First-principles data

crystal	symmetry	case	method	work function Φ [eV]
Pd5Se4	P21/c	(10-1) surface	r²SCAN	5.26
CrB-type AlHf	-	(010) surface plane	r²SCAN	4.67